## Os4YZr in P6_3mc, #186
DFT (r2SCAN) results
bulk modulus: 250 GPa

## Ba3Mo2O7 in I4/mmm
DFT (r2SCAN) results
volume: 14.8 Å³/atom

## GaIn4Pd4Rh in R3m, #160, (11-20)-oriented surface
DFT (r2SCAN) results
adsorption energy of whole H2 in r2SCAN: -0.08 eV

## B3TiW in Cmcm, #63, (101)-oriented surface
DFT (r2SCAN) results
surface energy: 2.88 J/m2

## CaPd2Zn4 in P4_2/mnm, #136
DFT (r2SCAN) results
shear modulus: 28 GPa
Young's modulus: 77 GPa

## B2C2Lu in Pbam, #55
DFT (r2SCAN) results
formation energy: -0.51 eV/atom

## K2O3Sn2 in C2/m, #12
the study of doping limits (r2SCAN+rVV10, against HSE06's band edges) results
n-type doping limit below the conduction-band bottom: -0.08 eV
p-type doping limit above the valence-band top: -0.86 eV

## AlGaSe3 in Cm, #8
DFT (r2SCAN) results
volume: 25.4 Å³/atom